| compound | space group | system | functional | remark | result |
|---|---|---|---|---|---|
| wurtzite GaN | P63mc | molybdenum interstitial (Mo_i), charge +4 | DFT (r2SCAN) | such values missed their lab check, which had only other elements | initial-state Ga 2p BE shift vs. pristine bulk (one atom, 2.4 Å from defect center) 2.35 eV; initial-state Ga 2p core-level binding energy shift relative to the pristine crystal, averaged over 2 atoms at 2.6 Å from the defect center (lower value of 2 inequivalent site types at that distance) 2.08 eV; initial-state Ga 2p core-level binding energy shift relative to the pristine crystal, averaged over 2 atoms at 2.6 Å from the defect center (higher value of 2 inequivalent site types at that distance) 2.27 eV; initial-state Ga 2p BE shift vs. pristine bulk (one atom, 2.9 Å from defect center) 1.63 eV; initial-state chemical shift of the Ga 2p binding energy with respect to the defect-free host, averaged over 2 atoms located 3.6 Å from the center of the defect 1.38 eV |
| zinc-blende AsGa | F-43m | silicon–tin defect pair (Si_As–Sn_Ga), charge 0 | DFT (r2SCAN) | such values missed their lab check, which had only other elements; one k-point can split like atoms by about 0.3 eV | initial-state chemical shift of the Ga 2p binding energy with respect to the defect-free host, averaged over 3 atoms located 3.0 Å from the center of the defect -0.42 eV |